In₃Ga₃Al₂N₈ (Pm); DFT (PBE); formation energy referenced to the Pmc21 phases of Ga₃AlN₄ and In₃AlN₄: 21.68 meV/atom
In₅GaAl₂N₈ (Pm); DFT (PBE); formation energy referenced to the Pmc21 phases of Ga₃AlN₄ and In₃AlN₄: 11.29 meV/atom